{"formula": "a P vacancy near the interface of HfO2 on In-terminated InP(001)", "case": "2.0 Å into the InP from interface 2, the lower cation-terminated (001) face of InP against HfO2, at a site bonded to 4 In", "xc": "HISS", "remark": "one site in one model; the defect moves or rebonds away from this site; includes a wider rearrangement of the stack; not converged with the cell's size; the same calculation in HSE06 missed its lab check", "effective correlation energy U (negative for negative-U behavior), charge state -2 [eV]": -0.50, "effective correlation energy U (negative for negative-U behavior), charge state -3 [eV]": 0.94}
{"formula": "NbN", "sg": "#187", "case": "migration of the oxygen interstitial, highest saddle point on the [001] migration path, O adjacent to 3 N and 6 Nb", "xc": "DFT (r2SCAN)", "shortest oxygen-nitrogen distance [Å]": 2.07, "shortest oxygen-niobium distance [Å]": 2.23, "shortest distance from O to any N site of the undistorted host lattice [Å]": 1.72, "oxygen hopping distance [Å]": 2.90}
{"formula": "layered hexagonal (held flat) GaN with Mg on 16.7% of the cation sites and Zr on 16.7% of the cation sites", "case": "clamped to the wurtzite phase's (0001) plane at 0% biaxial strain, one quasi-random Ga32Mg8Zr8N48 cell", "xc": "DFT (LDA)", "remark": "the same calculation in HSE06 missed its lab check", "calculated electronic band gap (counting any defect levels) [eV]": 1.4}
{"formula": "thulium-doped tetragonal HfO2 (space group P42/nmc) with Tm on 6.25% of its cation sites and compensating vacancies on 1.56% of its O sites", "case": "zero external stress, random alloy modelled by one Hf30Tm2O63 SQS", "xc": "hybrid DFT (HSE06)", "remark": "not checked against measurements; the tetragonal cell is distorted, and is tetragonal only on average; 4f levels left out", "calculated electronic band gap (counting any defect levels) [eV]": 6.0}
{"formula": "beta-Si3N4", "case": "magnesium-silicon pair (Mg_Si–Si_N), on N bonded to 3 Si at 1.73 Å on average, magnetization 1 μB per cell at charge 0 and 0 μB per cell at charge -1, not the lowest-energy form at charge 0", "xc": "DD-r2SCAN + one-dimensional multiphonon theory with HSE06 coupling", "remark": "it has rearranged away from the named sites; such values missed their lab check badly, and real capture can be far faster", "direct multiphonon electron capture cross-section at 300 K, charge state 0 [cm²]": 6.6e-24}
{"formula": "cassiterite (SnO2)", "case": "substitutional yttrium impurity at the tin site (Y_Sn), charge 0, spin 1/2, about Cs symmetry, nucleus: Sn with 6 O at 2.06 to 2.08 Å, 3.63 Å from the atom with the most spin", "xc": "PBEsol on HSE06 geometries", "remark": "the isotropic part lacks core polarization", "¹¹⁹Sn isotropic hyperfine parameter [MHz]": 28.1, "¹¹⁹Sn dipolar hyperfine coupling T (A∥ = a_iso + 2T) [MHz]": -0.26}
{"formula": "Si28B6P4O75 model of BPSG with three B and two P for every 14 Si", "case": "reaction Si-O + HCl → Si-Cl + H-O of one molecule with one Si-O bond, site selected as typical, Si–O distance 1.6 Å, first shell of 4 O for the attacked Si and 2 Si for the leaving O, Si–O–Si = 138°", "xc": "r2SCAN+rVV10", "remark": "barely checked against measurements; the glass is a bond-switching model; probably about 0.2 eV too low, to judge by coupled cluster on molecules; the attacked bond doesn't fully break", "barrier height ΔE‡ relative to the infinitely separated molecule and glass [eV]": 1.54, "ΔE‡ relative to the molecule's lowest minimum beside the bond [eV]": 2.00}
{"formula": "wurtzite ZnO with Na on 25% of the cation sites and Al on 25% of the cation sites", "case": "stress-free, one quasi-random Zn24Na12Al12O48 cell, lowest unconstrained path found for polarization reversal in 48 formula units", "xc": "DFT (LDA)", "remark": "not checked against measurements", "ΔEsw (switching barrier) [meV per formula unit]": 23.9}